First-principles data

[r²SCAN+U] CaCu7O8 (P42/m): magnetization M = 0.06 μB/atom
[DFT-r2SCAN] Zr4RhH12 (Im-3m): magnetization M = 0.00 μB/atom
[DFT-r2SCAN] CaHfO3 (Cmcm): magnetization M = 0.00 μB/atom
[DFT-r2SCAN] CuGe2SbTe4 (R3m): magnetization M = 0.00 μB/atom
[DFT-r2SCAN] Sc4TiTaMo4C10 (R3m): magnetization M = 0.00 μB/atom
[r²SCAN+U] SmVO4 (P2_1/c) (remark: 4f moments left out): magnetization M = 0.00 μB/atom
[DFT-r2SCAN] Cs4VSe4 (P-42_1c) (remark: the magnetic order is undecided): magnetization M = 0.11 μB/atom
[DFT-r2SCAN] Nb6PtAl (Pm-3) (remark: the magnetic order is undecided): magnetization M = 0.10 μB/atom